DFT results

At the LDA level, CaBiS3 in C2/m shows a calculated direct gap E_g,dir of 1.591 eV.

At the LAK level, RbSe3Br in R3m shows a calculated direct gap E_g,dir of 1.544 eV.